Simulation summary

non-crystalline In–Ga–Zn oxide with [In]:[Ga]:[Zn] = 3:1:1, O atom (bonded to 3 In and 1 Zn at 2.01 to 2.47 Å), pristine structure from quench run 3 by LAK on r²SCAN geometries (remark: such values missed their lab check; a learned potential made the glass) -> oxygen-17 quadrupolar coupling C_Q -1.84 MHz
Cu + Ga system (two neutral atoms in free space), b = 0 trajectory on the lowest electronic state found, as a function of relative translational energy by scalar-relativistic r²SCAN (remark: not checked against measurements) -> minimum approach distance at an energy of 1 eV 1.702 Å, minimum approach distance at an energy of 3 eV 1.613 Å, minimum approach distance at an energy of 10 eV 1.441 Å, minimum approach distance at an energy of 30 eV 1.231 Å, minimum approach distance at an energy of 100 eV 0.994 Å, minimum approach distance at an energy of 300 eV 0.778 Å
dissociative electron attachment to gas-phase CH2Cl2 yielding Cl⁻ and CH2Cl by r²SCAN-D4//ωB97X-D3(BJ) (remark: not checked against measurements) -> 0 K thermochemical limit for the reaction -0.39 eV
β-phase Si3N4(0001) with 6.0 NH2 and 6.0 NH per square nanometre and BCl3 adsorbed on it, molecularly adsorbed at 0.67 per nm² by ωB97M-V//r²SCAN+rVV10 (remark: not checked against measurements) -> adsorption energy E_ads (negative = exothermic) -1.73 eV
amorphous InGaZnO4 quenched at 270 K/ps, O atom (neighbours Zn at 2.00 Å (which has 5 O), Zn at 2.03 Å (4 O), In at 2.07 Å (4 O), In at 2.30 Å (4 O); 3.05 Å from the defect) at an O vacancy holding one H (charge 0; as H on metal; the missing O was bonded to 2 In and 1 Ga; nearest metals Ga at 1.7 Å, In at 2.3 Å, In at 3.3 Å, Ga at 3.5 Å and Zn at 3.7 Å) by r²SCAN (remark: not checked against measurements; a learned potential made the glass; this form is never the stable one in HSE06) -> Fermi contact coupling A_iso of ¹⁷O -57.5 MHz, ¹⁷O HFC tensor principal value of least magnitude -44.5 MHz, intermediate-magnitude ¹⁷O A-tensor principal component -44.6 MHz, ¹⁷O HFC tensor principal value of greatest magnitude -83.4 MHz
reaction Rh(EtCp)(CO)* → Rh(EtCp)* + CO* on Rh(111) by RPBE//rev-vdW-DF2 (remark: this method puts whole depositions too far uphill) -> reaction energy for separately adsorbed reactants and products -0.15 eV
H-covered Si(001)-2×1 with unrebonded SB steps, reaction SiCl4(g) + H* → SiCl3* + HCl(g) (exchange with a surface group; the two bonds swap partners) at a surface Si atom at a step's edge, 4.73 nm² cell by RPBE//r²SCAN+rVV10 (remark: not checked against measurements) -> reactant adsorption energy (negative if bound) 0.18 eV, reaction energy after desorption of the gaseous product, relative to the separated reactants 1.49 eV, reaction energy ΔE, separated reactants → adsorbed products (before desorption) 1.57 eV, ΔE_des of the gaseous product -0.08 eV
reaction Ni(acac)2* → Ni(acac)* + acac* on Ni/Si-terminated NiSi(111), acac: acetylacetonate by harmonic transition-state theory on RPBE//rev-vdW-DF2 (remark: an adsorbed state has a lower form, perhaps behind a barrier; DFT didn't follow the whole path) -> log10 k_fwd (s⁻¹) at 200 °C 10.1, log10 k_fwd (s⁻¹) at 300 °C 10.5, log10 k_fwd (s⁻¹) at 400 °C 10.8
tetragonal-phase ZrO2 with space group P42/nmc, in-plane lattice fixed to the polar phase's (011) plane at -1% biaxial strain, most stable orientation of this phase by r²SCAN+rVV10 -> volume per cation 33.51 Å^3, mean in-plane stress (tensile positive) -1.2 GPa
the first intermediate in the aqueous cleavage of the Si-O bond of Si(OSiH3)3-OSiH3 (a cluster model of SiO2) by H3PO4, 3 further explicit waters, etchant at 1 mol/L, associative path; at this point: adduct by ωB97M-V/SMD//B3LYP-D4 -> Si-O WBO (bond to leaving group) 0.63, intrinsic atomic orbital (IAO) charge on the Si center 1.85 e, charge of the departing O atom in the intrinsic atomic orbital basis -0.98 e
thermally activated (plasma-free) ALD of RuAl on RuAl(100) with Al termination, exposures in the order RuH2(PF3)4, Al(CH3)3, H2, doses: 10 Pa for 2 s then 100 Pa for 10 s then 100 Pa for 10 s, with 5 s purges by a mean-field microkinetic model on optB88-vdW//rev-vdW-DF2 (worse than guessing on published processes) (remark: this model missed its lab check; growth from the precursor alone may be false; no growth of RuAl, with solid RuP2 favoured; that may be false, as this functional puts deposition too far uphill; not yet steady) -> net per-cycle Al growth at 200 °C 0.00 atoms/nm², net per-cycle Ru growth at 200 °C 0.019 atoms/nm²
the Σ13 (52-70)[0001] symmetric tilt grain boundary in hcp Ru by r²SCAN + Landauer transport (remark: this method missed its lab check) -> specific resistance (resistance × area) 0.701 fΩ m², electron reflection coefficient R (mean) 50.6 %, Landauer conductance per unit area 0.7215 ×10¹⁵ S/m²
2H-WS2, Y_{W}, best-case growth conditions for incorporation, μ_Y = -5.95 eV and μ_W = -2.58 eV with the elemental standard states as zero by r²SCAN+rVV10 with HSE06 band edges (remark: not checked against measurements) -> defect formation energy ΔH_D,q (q = 0, E_F = E_V) 3.99 eV, defect formation energy ΔH_D,q (q = -1, E_F = E_V) 4.13 eV, defect formation energy ΔH_D,q (q = -2, E_F = E_V) 5.11 eV, defect formation energy ΔH_D,q (q = -3, E_F = E_V) 6.65 eV, ΔH_f (E_F = E_VBM + E_g/2) 3.34 eV
InGaZnO4 (R3m) with Lu on 11.1% of the In sites (1.4×10²¹ cm⁻³), crystal with Ga and Zn in separate layers, periodic array of neutral dopants, at the undoped r2SCAN lattice, no spin-orbit coupling by r²SCAN (remark: not checked against measurements) -> number of mobile carriers per dopant in the bands of the host 0.00
the reactant complex of the gas-phase oxidative addition Ru(CH3)Cp(CO) + NH3 → RuH(CH3)(NH2)Cp(CO), singlet by r²SCAN-D4//ωB97X-D3(BJ) (remark: not checked against measurements) -> enthalpy relative to the separated reactants at 298 K -113.1 kJ/mol
4H-SiC, Fe_{C}, Wyckoff 2a site, 4-fold coordinated by Si, mean neighbour distance 1.89 Å by HSE (remark: less sure for a partly filled d or f shell; a charge may not be stable; the host's gap may be too narrow; this method missed its lab check) -> charge-state transition level (2-/0) referenced to the VBM 2.96 eV, charge-state transition level (2-/0) under the CBM 0.18 eV
K + Ag system (two neutral atoms in free space), classical trajectories on the repulsive branch of the lowest potential curve found, at the stated c.m. energy by scalar-relativistic PBE0 (remark: not checked against measurements) -> momentum-transfer cross section at 100 eV 4.08 Å², momentum-transfer cross section at 300 eV 2.48 Å², momentum-transfer cross section at 1000 eV 1.35 Å², momentum-transfer cross section at 3000 eV 0.666 Å²
an extra Cl atom in amorphous Ta4N5, in one cell, at the highest saddle of the easiest endless path, with nearby atoms Ta 2.47, N 2.53, N 2.55, Ta 2.55, N 2.58, Ta 2.60, Ta 2.78, N 2.81, Ta 2.81, Ta 2.96 Å away, without zero-point energy by RPBE on rescaled r²SCAN geometries (remark: not checked against measurements; a most stable site has a host atom moved to another place, and a lower one may have been missed; an unconverged hop may be higher; for H in metallic glasses such barriers are mostly above the measured ones; a learned potential made the glass) -> activation energy for diffusion 3.00 eV
SiO2/4H-SiC(11-20) stack, Si atom (bonded to 4 O at 1.58 to 1.62 Å; 3.8 Å from the defect's centre; 3.3 Å into the amorphous SiO2 from the interface) at interstitial C (charge +2; 3.9 Å into the amorphous SiO2 from the interface) in a stack by r²SCAN ΔSCF on HSE06 geometries (remark: atoms' shifts narrowly missed their lab check; one small model of the interface; includes a wider rearrangement of the stack; not converged with the cell's size; the frozen core made Si's shifts 12% too large in test molecules; includes this model's interface dipole) -> ΔBE(Si 2p) vs. the interior average of defect-free 4H-SiC 2.67 eV
monoclinic Ga2O3, V_{O}, O site with Ga coordination number 3 and average bond distance 1.91 Å, supercell moment 1 μB for charge +1, 0 μB for charge 0, metastable atomic arrangement for charge 0 by DD-r²SCAN (remark: one charge is never the lowest (negative U); such barriers missed their lab check, and real ones can be far lower) -> classical electron-capture energy barrier from the crossing of the configuration-coordinate curves, initial charge +1 0.11 eV, Marcus-theory energy barrier to electron capture, initial charge +1 0.05 eV
2×1-reconstructed clean Si(001), reaction Te (adatom) + Si (top layer) → Te (top layer) + Si (adatom) (an adatom's exchange into the top layer), lateral cell area of 2.36 nm² by r²SCAN+rVV10 -> zero-point vibrational energy (ZPVE) correction to the reaction energy -0.03 eV
surface-hydroxylated m-HfO2(-111) (2.3 OH_t and 2.3 OH_br per nm²), surface O atom (bonded to 3 Hf, and to Si of the adsorbate; 1.3 Å below the adsorbate-free surface's top heavy atom) beside the adsorbed product of the step O-H* + Si(nPr)(OMe)3 → O-Si(nPr)(OMe)2* + MeOH, areal coverage of 0.76 per square nanometer by HSE06 ΔSCF on r²SCAN+rVV10 geometries (remark: its lab check passed, but had no case like this; the product may have lower forms) -> oxygen 1s ionisation energy referred to the adsorbate-free surface's vacuum level after calibration against a single measured line 535.42 eV, O 1s binding energy shift relative to the substrate peak 0.22 eV
zinc-blende Si0.5Ge0.5, Ta_{Si}, atomically ordered alloy, global-minimum geometry for each charge state q by HSE (remark: not checked against measurements) -> defect level E(0/-1) − E_v, hydrostatic strain with ΔV/V₀ = -1.5% 0.630 eV, defect level E(0/-1) − E_v, hydrostatic strain with ΔV/V₀ = +1.5% 0.624 eV, charge transition level ε(0/-1) relative to the VBM at -2% biaxial strain in the (001) plane, most favorable defect orientation 0.604 eV, charge transition level ε(0/-1) relative to the VBM at +2% biaxial strain in the (001) plane, most favorable defect orientation 0.499 eV, defect level E(0/-1) − E_v in the most stable orientation, uniaxially stressed along [110] to -1% strain 0.576 eV, defect level E(0/-1) − E_v in the most stable orientation, uniaxially stressed along [110] to +1% strain 0.594 eV
B-doped layered hexagonal AlN (16.7% of cation sites, layers held flat), lattice-matched in plane to wurtzite (0001), biaxially strained by +1%, one SQS supercell (Al40B8N48) by HSE06 on r²SCAN+rVV10 geometries (remark: not checked against measurements) -> highest occupied eigenvalue with the wurtzite film's set to zero (anion alignment) 0.99 eV, conduction band minimum relative to that of the wurtzite film, aligned at the anions -0.22 eV
single Ta atom adsorbed at the B step edge (triangular microfacet) of Cu(111) by RPBE (remark: the same calculation in r2SCAN+rVV10 missed its lab check on metal adatoms; the adatom is metastable, as it's lower once it enters or rearranges the surface; functionals disagree on its spin) -> atomic adsorption energy at the ascending step edge, relative to the free atom (negative if bound) -4.614 eV
elementary step CH3N(C)CH3* → CH3N(C)CH2* + H* at the Al/Co-terminated (110) surface of CoAl by optB88-vdW//rev-vdW-DF2 (remark: the same calculation in rev-vdW-DF2 missed its lab check) -> E_TS − E_IS, with the adsorbed reactant as initial state 1.49 eV
Mo2N (space group I41/amd), free-standing 0.4 nm thick (001) film, 6 atomic layers, 300 K, current along the less conductive in-plane <100> axis by RPBE on rescaled r²SCAN geometries (remark: not checked against measurements) -> width-normalized ballistic conductance 1.93 G₀/nm, ballistic conductance per unit cross-sectional area 0.374 ×10¹⁵ S/m², ratio of ballistic conductance per cross-sectional area to that of the bulk 0.405, conductivity relative to bulk at the same constant relaxation time 0.241
BuNH2 adsorbed on hydroxylated anatase TiO2(001), with 4.7 terminal OH per nm², coverage 0.78 per nm², intact by r²SCAN+rVV10 (remark: the real surface's reconstruction is left out; at best metastable, as a reacted form is lower in r2SCAN+rVV10) -> net Bader charge of the adsorbate 0.15 e, change in vacuum level on adsorption -0.63 eV
the reaction TiCl* + H* → Ti* + HCl* on Al-terminated γ-TiAl(110) by harmonic transition-state theory on rev-vdW-DF2 (remark: this method missed its lab check on barriers) -> log10 of the forward rate coefficient in s⁻¹ per surface site at 200 °C, for unit coverages of the reactants -13.3, log10 of the forward rate coefficient in s⁻¹ per surface site at 300 °C, for unit coverages of the reactants -8.6, log10 of the forward rate coefficient in s⁻¹ per surface site at 400 °C, for unit coverages of the reactants -5.3, 300 °C reverse rate constant per site at unit coverages, log10(k/s⁻¹) 12.6
SiClI_ads → SiCl_ads + I_ads on silicon-terminated TiSi2(111) with the C54 structure by rev-vdW-DF2 (remark: not checked against measurements) -> reaction energy for separately adsorbed reactants and products -0.13 eV
gas-phase dissociative electron attachment e⁻ + Mg(OH)(OMe) → Mg(OH)⁻ + OCH3 by r²SCAN-D4//ωB97X-D3(BJ) (remark: not checked against measurements) -> 0 K thermochemical limit for the reaction 2.76 eV
an extra Y atom in amorphous SiO2, Fermi level at mid-gap by PBEsol on r²SCAN geometries (remark: not checked against measurements; a learned potential made the glass) -> energetically favored charge state 1 e